Simulation summary

polar o-phase (Pca21) HfO$_{2}$ (100) film with 6 layers of metal ions and vacuum on both sides, polar axis c, with 2 H2O taken up on each face per 25 Å² cell; one-shot HSE06 on r2SCAN+rVV10 orbitals and geometries (remark: the same calculation in r2SCAN+rVV10 missed its lab check; the bare film is only metastable); energy change from the bare film (per H2O taken up, negative if favorable) -1.187 eV
polar o-phase (Pca21) ZrO$_{2}$ (101) film with 8 layers of metal ions and vacuum on both sides, polar axis c, with 1 × (O²⁻ added on the positive face and O²⁻ taken off on the negative face) per 37 Å² cell; PBEsol on r2SCAN+rVV10 geometries (remark: not checked against measurements; includes the effect of the field from its faces' net charge; the bare film is only metastable); energy change from the bare film (per pair of charges put on the faces, negative if favorable) -0.562 eV